{"compound": "K2TaSbO6", "space_group": "P4/mmm", "system": "+3% uniaxial strain along [110]", "method": "rSCAN", "electron effective mass m* [mₑ]": 0.25}
{"compound": "ReO3-type scandium fluoride", "method": "PBE", "remark": "doubtful", "electron effective mass m* [mₑ]": 1.67}
{"compound": "ScAlO3", "space_group": "Cm", "method": "PBE", "electron effective mass m* [mₑ]": 0.83}
{"compound": "In2AlPAs2", "space_group": "Cm", "system": "at 8 GPa", "method": "PBE", "electron effective mass m* [mₑ]": 0.08}
{"compound": "ordered Cs0.5Rb0.5Br", "space_group": "P4/mmm", "method": "PBE+D3(BJ)", "electron effective mass m* [mₑ]": 0.33}
{"compound": "BAl5N5P", "space_group": "P3m1", "method": "LDA", "remark": "doubtful", "electron effective mass m* [mₑ]": 0.65}
{"compound": "ordered Hf0.5Ti0.5O2", "space_group": "P21212", "method": "PBEsol", "remark": "doubtful", "electron effective mass m* [mₑ]": 3.71}
{"compound": "K2SnCSiO7", "space_group": "P21/m", "method": "PBE", "electron effective mass m* [mₑ]": 0.68}
{"compound": "BaSrTiSnO6", "space_group": "Pmmm", "system": "+2.4% biaxial strain in the (100) plane, other dimensions held", "method": "LDA", "electron effective mass m* [mₑ]": 0.39}
{"compound": "KAgCl2", "space_group": "P-3m1", "method": "PW91", "electron effective mass m* [mₑ]": 0.39}
{"compound": "Ga2AlAs3", "space_group": "Cc", "method": "PBEsol", "electron effective mass m* [mₑ]": 0.05}
{"compound": "YAl2InN4", "space_group": "Cmmm", "method": "PBE", "electron effective mass m* [mₑ]": 0.15}